DFT results

Formula & Space group & Case & Functional & Remark & IP [eV] & measured \\
\hline
LaTaO4 & I-4m2 & (100) surface, 6.0 Å film & DFT (r2SCAN) & - & 5.4 & - \\
6R-lead iodide & R-3m, #166 & atomically thin sheet, 2L & DFT-LDA & - & 6.6 & - \\
SnSSe & Cm, #8 & atomically thin sheet, 1-layer & PBE+D3(BJ) & doubtful & 6.1 & - \\
Sc4Se2Te3S & - & atomically thin sheet & DFT (PBE) & doubtful & 5.4 & - \\
β-silicon nitride & - & (0001) facet, 7.3 Å thick film & DFT (r2SCAN) & - & 6.0 & - \\
Ga3Al2As3Sb2 & R3m, #160 & (11-20) facet, 8.3 Å thick film & DFT (PBEsol) & - & 4.9 & - \\
YAl2N3 & Cmc2_1, #36 & (110) facet, 10.0 Å thick film & DFT (PBEsol) & - & 3.8 & - \\
PbSnSSe & R3m, #160 & (11-20) facet, 4.3 Å thick film & DFT-LDA & - & 4.9 & - \\
GaAlNP & P3m1, #156 & (11-20) facet, 7.0 Å thick film & PBE+D4 & - & 5.4 & - \\
SrCdF4 & R-3m & (11-20) surface, 7.9 Å film & DFT-LDA & - & 6.8 & - \\
aluminum nitride (AlN) & - & (10-10) facet, 5.4 Å thick film & PBE+D3(BJ) & - & 5.6 & AlN (P63mc): ionisation energy 9.5 eV (air-exposed epitaxial film, unchanged after sputter and anneal, synchrotron ARUPS) \\
Ba2LaNbO6 & C2/m, #12 & (010) facet, 9.2 Å thick film & AM05 & - & 4.8 & - \\
cubic lanthanum trihydride & - & (110) facet, 11.7 Å thick film & DFT (PBEsol) & - & 2.5 & - \\
β-InSe & P63/mmc & sheet, 1 layer & HSEsol & - & 6.6 & - \\
Ga2GeTe & R3m, #160 & (11-20) facet, 6.2 Å thick film & r2SCAN+D3(BJ) & - & 4.9 & - \\
potassium trisulfide (K2S3) & Cmc2_1, #36 & (100) facet, 10.7 Å thick film & DFT (PBEsol) & - & 4.7 & - \\